Calculated properties

Ir3PtGe4 (Pm), point defect As_Ge (next to 4 Ir and 2 Pt), 1/16 substitution by BEEF-vdW (remark: doubtful: it includes the strain energy of another functional's geometry) → ΔE_sub 0.15 eV
ordered Hf0.5Ti0.5As0.5P0.5 (P-6m2), point defect Sc_Hf, 1/8 substitution by PBEsol → ΔE_sub -0.36 eV
TaSi2 (P3112), Au substituting for Ta, 1 in 9 by HSE06 → ΔE_sub 4.24 eV
Y4P3Se (I4/mmm), point defect Bi_Y (next to 5 P and 1 Se), 1/16 substitution by PBEsol → ΔE_sub 4.23 eV
Co2HfSi2 (I4/mmm), point defect Cu_Co, 1/10 substitution by SevenNet-0 (machine-learned potential) → ΔE_sub 0.86 eV
Ag4CdGe2S7 (Cc), point defect Sn_S (site 7 of 7), 1/14 substitution by PET-OMat-S (machine-learned potential) → ΔE_sub 1.72 eV
LaScBi2O6 (R3), point defect P_O (site 2 of 2), 1/24 substitution by BLYP (remark: doubtful: it includes the strain energy of another functional's geometry) → ΔE_sub 5.48 eV
Sc5Sb3S (P-31m), P substituting for S, 1 in 6 by PET-OMat-S (machine-learned potential) → ΔE_sub 0.93 eV
La2Pd4As3Te (C222), point defect Pb_As (5-fold site), 1/9 substitution by PBEsol → ΔE_sub 0.94 eV
Sc5Ga3 (C2/m), point defect Ge_Ga (site 2 of 2), 1/12 substitution by PET-OMat-S (machine-learned potential) → ΔE_sub -0.86 eV
Sc4Ge2O (I4/mmm), Sb substituting for Ge, 1 in 10 by vdW-DF-cx (remark: doubtful: it includes the strain energy of another functional's geometry) → ΔE_sub -0.09 eV
CaBiS2Cl (C2/m), point defect Ge_Bi, 1/6 substitution by MACE-MPA-0 (machine-learned potential) → ΔE_sub 0.58 eV
ordered Y3Sc0.5In0.5N4 (P2/m), point defect Si_N (site 3 of 4), 1/16 substitution by r2SCAN+D3(BJ) → ΔE_sub 5.46 eV
Np4SO3 (Pm-3m), point defect Br_S, 1/4 substitution by r2SCAN (remark: doubtful: it includes the strain energy of another functional's geometry) → ΔE_sub 3.48 eV
Ca2MgO3 (P-3m1), P substituting for O (next to 3 Ca and 3 Mg), 1 in 12 by LDA (remark: doubtful: it includes the strain energy of another functional's geometry) → ΔE_sub 8.00 eV
YCu2O4 (C2/c), point defect Ni_Cu, 1/8 substitution by r2SCAN → ΔE_sub -0.79 eV
Ca3SiO5 (P63mc), point defect Al_Si, 1/4 substitution by PBEsol (remark: doubtful) → ΔE_sub 1.99 eV
Mg3Zn5Se4Te4 (Pm), Cd substituting for Zn (site 1 of 5), 1 in 10 by r2SCAN → ΔE_sub 0.08 eV
ZrSe3 (P21/m), W substituting for Zr, 1 in 12 by rVV10 (remark: doubtful: the k-mesh, or the interpolation on it, may be too coarse) → ΔE_sub 3.71 eV
cubic antiperovskite Ba3SnO, point defect Se_O, 1/8 substitution by PBEsol → ΔE_sub 3.13 eV
K2NaInBr4 (P2/m), point defect Pb_In, 1/4 substitution by PBEsol → ΔE_sub 1.18 eV
ZrTaSe4 (P-3m1), point defect Br_Se (next to 3 Ta), 1/16 substitution by vdW-DF3-opt1 → ΔE_sub -0.61 eV
Sc7Si2Te2 (Imm2), point defect Br_Te (7-fold site), 1/6 substitution by OFR2 (remark: doubtful: it includes the strain energy of another functional's geometry) → ΔE_sub 0.36 eV
ordered In0.4Al0.6P0.2As0.8 (R3m), point defect Ga_In (site 2 of 2), 1/8 substitution by HSE06 (remark: doubtful: it includes the strain energy of another functional's geometry) → ΔE_sub -0.36 eV
α-CuInSe2, point defect Au_Cu, 1/8 substitution by PBEsol → ΔE_sub 0.65 eV
famatinite (Cu3SbS4), point defect In_Cu (site 2 of 2), 1/12 substitution by r2SCAN → ΔE_sub 0.08 eV
Hf2Ti2SnS10, Te substituting for S (next to 1 Sn and 2 Ti) in a sheet, 1 in 30 by PET-MAD-S 1.6 (machine-learned potential) → ΔE_sub 0.83 eV
ordered Sb2S1.5Se0.5Te (Cm), point defect Sn_Sb (next to 6 Te), 1/12 substitution by optB88-vdW → ΔE_sub -0.12 eV
MgScGa6 (P4/mmm), Cd substituting for Ga (site 1 of 2), 1 in 24 by HSE06 (remark: doubtful: it includes the strain energy of another functional's geometry) → ΔE_sub 0.26 eV
rock salt MgSe (Fm-3m), point defect Ca_Mg, 1/27 substitution by MS1 (remark: doubtful: it includes the strain energy of another functional's geometry) → ΔE_sub -1.38 eV
Sr2Pt4Zn3Ga (C222), Co substituting for Pt (site 1 of 3), 1 in 12 by r2SCAN → ΔE_sub 2.35 eV
pyrite-type GeN2 (Pa-3), Be substituting for Ge, 1 in 16 by r2SCAN+D3(BJ) → ΔE_sub 0.71 eV